Simulation summary

compound & system & theory & IAO charge on Ge [e] & intrinsic atomic orbital charge on the acetohydroxamate ligand [e] & IAO group charge averaged over the hydroxide ligands [e] & IAO partial charge of the most positively charged hydrogen atom [e] \\
\hline
aqueous [Ge(C2H3NO2)(OH)4]²⁻ & octahedral, singlet, ligand bound by 1 O on N and 1 carbonyl O; ligand, in any protonation state: acetohydroxamate & ωB97M-V/SMD//B3LYP-D4 with no outer waters & 1.61 & -1.26 & -0.59 & 0.379 \\